Calculated properties

- Ra₂YOsO₆ (space group Fm-3m, #225), cesium on the radium site (Cs_Ra), 1 in 8: r²SCAN (remark: not the ground state) net spin moment of the cell 11 μB, largest spin moment on one atom 1.461 μB
- Sr₂YAsO₆ (space group R-3, #148), neutral lithium in an interstitial position (Liᵢ), 30-atom cell: GGA-PBEsol (remark: doubtful: the moment doesn't fit the electron count, so bands are partly filled on this k-mesh) net spin moment of the cell 0.713 μB, largest spin moment on one atom 0.160 μB
- InGa₆N₇ (space group R3, #146), neutral vacancy on the gallium sublattice (V_Ga) (site 2 of 2), 28-atom cell: mTASK net spin moment of the cell 3 μB, largest spin moment on one atom 0.636 μB
- NpB₆ (space group P4/mmm, #123), neutral vacancy on the boron sublattice (V_B) (site 1 of 2), 28-atom cell: GGA-PBEsol (remark: doubtful) net spin moment of the cell 0.000 μB, largest spin moment on one atom 3.322 μB
- CuSiO₃ (space group Pmma, #51), germanium on the oxygen site (Ge_O) (2-fold site), 1 in 24: rVV10 (remark: not the ground state; doubtful: the moment doesn't fit the electron count, so bands are partly filled on this k-mesh) net spin moment of the cell 7.318 μB, largest spin moment on one atom 0.647 μB
- CaCoC₂O₆ (space group R-3, #148), nitrogen on the oxygen site (N_O), 1 in 24: r2SCAN+rVV10 net spin moment of the cell 13 μB, largest spin moment on one atom 2.784 μB
- ordered Ge₀.₂₅Si₀.₇₅ (space group Pmm2, #25), neutral vacancy on the silicon sublattice (V_Si) (next to 1 Ge and 3 Si), 32-atom cell: r²SCAN net spin moment of the cell 2.007 μB, largest spin moment on one atom 0.215 μB
- Mg₂HfO₄ (space group Fd-3m, #227), nitrogen on the oxygen site (N_O), 12.5% N: MS0 net spin moment of the cell 1 μB, largest spin moment on one atom 0.570 μB
- LiZnCl3 (space group C2/m), neutral Cl interstitial, 30-atom cell: rVV10 net spin moment of the cell 1 μB, largest spin moment on one atom 0.462 μB
- C40 CrSi₂ (space group P6₂22, #180), bismuth on the silicon site (Bi_Si), 1 in 18: GAM net spin moment of the cell 0.935 μB, largest spin moment on one atom 0.270 μB
- Y₄Zr₃O₁₂ (space group P-1, #2), phosphorus on the oxygen site (P_O) (site 1 of 6), 1 in 24: r2SCAN+D3(BJ) net spin moment of the cell 1 μB, largest spin moment on one atom 0.425 μB
- K2NaAg3C6N6 (space group P-31m), neutral N vacancy, 36-atom cell: DD-RSH-CAM net spin moment of the cell 3 μB
- CsRb2MgBr5 (space group Immm), neutral Br vacancy (next to 2 Mg), 36-atom cell: GGA-PBEsol net spin moment of the cell 1 μB, largest spin moment on one atom 0.074 μB
- ICl (space group Cmcm, #63), tellurium on the iodine site (Te_I), 1 in 16: r2SCAN+D3(BJ) net spin moment of the cell 1 μB, largest spin moment on one atom 0.465 μB
- β-MgMoO₄, phosphorus on the magnesium site (P_Mg) (site 2 of 2), 1 in 4: GGA-PBEsol net spin moment of the cell 1 μB, largest spin moment on one atom 0.194 μB
- Ba₂CaMoO₆ (space group C2/m, #12), neutral vacancy on the oxygen sublattice (V_O) (5-fold site), 30-atom cell: r²SCAN (remark: doubtful) net spin moment of the cell 2 μB